Computed values

Q: What does r2SCAN with HSE06 band edges give for the point defect N_S in KHfS2F (No. 11) (site 2e at 0.68 0.25 0.97, in the growth that favours it most) (remark: further charges may be stable)?
A: The ΔHf (EF = E_VBM + Eg/2) is 1.55 eV.

Q: What does r²SCAN give for Gd2YMg3AgAu2 (No. 38)?
A: The principal EFG component Vzz at the Au site is 20.3 ×10²¹ V/m², the EFG asymmetry parameter η at the Au site is 0.07, the absolute value of the nuclear quadrupole coupling constant of gold is 269 MHz and the highest Au NQR frequency is 135 MHz.

Q: What does r2SCAN+rVV10 give for tetragonal TaP (001) grown on hexagonal AuSn (10-11) (remark: the work of separation and contact potential missed their lab checks)?
A: The work of separation W_sep is 1.62 J m⁻² and the contact potential difference Φ(TaP) − Φ(AuSn) is 0.03 eV.

Task: estimate the PBEsol result for L21 Co2FeSi.
Answer: minority-spin electronic density of states N_↓(EF) 0.80 per eV per atom

Task: estimate the r2SCAN with spin–orbit coupling result for FeAuI4 (No. 82).
Answer: orbital moment of I for c-axis magnetisation 0.022 μ_B and I orbital moment for magnetization along the a axis 0.022 μ_B

Q: What does r2SCAN with spin–orbit coupling give for Y2MoCrC3 (No. 8)?
A: The Cr orbital magnetic moment (spin quantization axis along [1 0 0.19]) is -0.003 μ_B and the Cr orbital magnetic moment (spin quantization axis along [0.10 0 1]) is 0.000 μ_B.

Q: What does r2SCAN+rVV10 give for Si3N4 (10−10) (α-silicon nitride type) covered by Pt (111) (remark: this method failed its lab check)?
A: The work of separation W_sep is 2.09 J m⁻², the adhesion work (no more than twice the surface energy of the metal) is 2.09 J m⁻² and the contact angle is 90 deg.

In experiments on Y2Co7 (phase not stated), the saturation moment per atom is 0.822 μB.
Task: estimate the r²SCAN result for Y2Co7 (No. 166).
Answer: magnetic moment per atom 1.15 μ_B/atom

Q: What does r2SCAN with spin–orbit coupling give for MnNi15Zn4 (No. 123)?
A: The orbital moment of Mn for c-axis magnetisation is 0.014 μ_B and the Mn orbital moment for magnetization along the a axis is 0.013 μ_B.

Task: estimate the r²SCAN result for Sc2OsTl (No. 123).
Answer: absolute value of the nuclear quadrupole coupling constant of osmium 432 MHz and highest Os NQR frequency 216 MHz

Q: What does HSE06 give for the point defect Pd_Ti in amorphous O0.6667Ti0.3333 (remark: this method failed its lab check; a learned potential made the glass)?
A: The site-to-site standard deviation of the ε(-1/-2) transition level relative to the valence band maximum is 0.51 eV, the site-to-site standard deviation of the ε(-2/-3) transition level relative to the valence band maximum is 0.20 eV and the site-to-site standard deviation of the ε(-3/-4) transition level relative to the valence band maximum is 0.35 eV.

Q: What does r²SCAN give for the 197Au Mössbauer spectrum of YbAuGaAl2 (I4mm)?
A: The quadrupole splitting ΔEQ of Au is -1.25 mm/s, the principal EFG component Vzz at the Au site is -11.8 ×10²¹ V/m² and the EFG asymmetry parameter η at the Au site is 0.00.

Q: What does r²SCAN give for Sr2LaFe2O7 (No. 139)?
A: The Curie–Weiss temperature is 365 K.

Q: What does r2SCAN+rVV10 shifted to the HSE06 gap give for Zr2At3Cl3 (No. 38)?
A: The α_dir(589 nm) is 13 per μm.

Task: estimate the r²SCAN result for Y5AuGa2 (No. 140).
Answer: principal EFG component Vzz at the Au site -6.35 ×10²¹ V/m², EFG asymmetry parameter η at the Au site 0.00, absolute value of the nuclear quadrupole coupling constant of gold 84.0 MHz and highest Au NQR frequency 42.0 MHz

Q: What does r²SCAN give for Zr2AuSb3 (No. 115)?
A: The absolute value of the nuclear quadrupole coupling constant of gold is 271 MHz and the highest Au NQR frequency is 136 MHz.

Q: What does r²SCAN give for Ni5Pt2Cu2 (No. 12)?
A: The principal EFG component Vzz at the Pt site is 6.43 ×10²¹ V/m² and the EFG asymmetry parameter η at the Pt site is 0.25.

Task: estimate the r2SCAN with spin–orbit coupling result for MoPd5Au2 (No. 139).
Answer: μ_orb of Mo (spins ∥ [110]) -0.001 μ_B and orbital moment of Mo for c-axis magnetisation -0.019 μ_B

Task: estimate the r2SCAN with spin–orbit coupling result for NiRuRhPt (No. 119).
Answer: Ni orbital magnetic moment (spin quantization axis along [1 0 −0.60]) 0.039 μ_B, Ru orbital magnetic moment (spin quantization axis along [1 0 −0.60]) 0.008 μ_B, Rh orbital magnetic moment (spin quantization axis along [1 0 −0.60]) 0.003 μ_B, Pt orbital magnetic moment (spin quantization axis along [1 0 −0.60]) 0.005 μ_B and m_orb(Ni) for M ∥ b 0.030 μ_B

Task: estimate the r2SCAN with spin–orbit coupling result for Rh8Zn5B4 (No. 65) (remark: The undoped crystal's own electrons and holes change the coefficient by 10 μV/K or more up to 10²¹ per cm³ at 300 K, up to 10²¹ at 600 K and up to 10²¹ at 900 K, and the second set's often at heavier doping and lower temperature too. Those values hang on the overlap, and on giving electrons and holes the same relaxation time. r2SCAN can close a real gap).
Answer: intrinsic Seebeck coefficient along the a axis at 300 K 0 μV K⁻¹, intrinsic Seebeck coefficient along the a axis at 600 K 0 μV K⁻¹, intrinsic Seebeck coefficient along the a axis at 900 K -2 μV K⁻¹, undoped b-axis Seebeck coefficient at 300 K -1 μV K⁻¹, undoped b-axis Seebeck coefficient at 600 K -2 μV K⁻¹ and undoped b-axis Seebeck coefficient at 900 K -7 μV K⁻¹

Task: estimate the r2SCAN with spin–orbit coupling result for CrNi14Sb (No. 123).
Answer: anisotropy constant K 0.18 MJ/m³, magnetocrystalline anisotropy energy 0.015 meV per magnetic atom, μ₀H_a 1.5 T, magnetic hardness parameter √(K/(μ₀M_s²)) 1.57 and theoretical maximum energy product 18 kJ/m³

Task: estimate the r²SCAN result for Ca2ThSi8O20 (I422) (at 300 K).
Answer: κL along a 1.7 W/mK, lattice thermal conductivity along the b axis 1.7 W/mK and lattice thermal conductivity along [001] 1.6 W/mK

Q: What does r²SCAN give for the 197Au Mössbauer spectrum of AuZn3 (P63/mmc)?
A: The quadrupole splitting ΔEQ of Au is -0.82 mm/s, the principal EFG component Vzz at the Au site is -7.73 ×10²¹ V/m² and the EFG asymmetry parameter η at the Au site is 0.00.

Q: What does r2SCAN with spin–orbit coupling give for Ra3MnNb2O9 (P-3m1)?
A: The Mn orbital magnetic moment (spin quantization axis along [−0.02 −0.05 1]) is 0.002 μ_B and the Mn orbital moment for magnetization along the a axis is 0.003 μ_B.

Q: What does r2SCAN+rVV10 give for Rb3CaHg2Br9 (No. 164)?
A: The absolute value of the nuclear quadrupole coupling constant of mercury is 1.17 MHz and the highest Hg NQR frequency is 0.583 MHz.

Task: estimate the r²SCAN result for the 197Au Mössbauer spectrum of Li8AuCd3 (No. 8).
Answer: quadrupole splitting ΔEQ of Au 0.89 mm/s, principal EFG component Vzz at the Au site 7.99 ×10²¹ V/m² and EFG asymmetry parameter η at the Au site 0.56

Task: estimate the r2SCAN with spin–orbit coupling result for hole transport in BaSrSn (No. 62) (remark: The undoped crystal's own electrons and holes change the coefficient by 10 μV/K or more up to 10¹⁹ per cm³ at 600 K and up to 10²⁰ at 900 K, and the second set's often at heavier doping and lower temperature too. Those values, of which some even have their sign reversed, hang on the gap, and on giving electrons and holes the same relaxation time. r2SCAN usually makes a gap too narrow. HSE06 gives these bands a gap of 0.33 eV).
Answer: Seebeck coefficient (1e+19 cm⁻³ doping, 900 K) 14 μV K⁻¹

Task: estimate the HSE06 with spin–orbit coupling result for hole transport in BiSb3Te6 (No. 160).
Answer: maximum PF/τ at 300 K 17 ×10¹⁰ W/(m K² s), maximum PF/τ at 600 K 30 ×10¹⁰ W/(m K² s) and maximum PF/τ at 900 K 39 ×10¹⁰ W/(m K² s)

Task: estimate the r2SCAN+rVV10 result for P-62m Pd2Si(10-10) on Fm-3m GeTe(100).
Answer: shortest interfacial contact distance 2.49 angstrom

Task: estimate the r2SCAN+rVV10 result for monolayer GaS on 1T-TaS2.
Answer: vacuum-level shift ΔE_vac upon sheet adsorption -0.133 eV

Task: estimate the r²SCAN result for La3AuGa3 (No. 12).
Answer: principal EFG component Vzz at the Au site 32.1 ×10²¹ V/m², EFG asymmetry parameter η at the Au site 0.29, absolute value of the nuclear quadrupole coupling constant of gold 425 MHz and highest Au NQR frequency 216 MHz

Task: estimate the GW (G₀W₀@r2SCAN) result for CdZnO2 (No. 33).
Answer: calculated energy gap 1.77 eV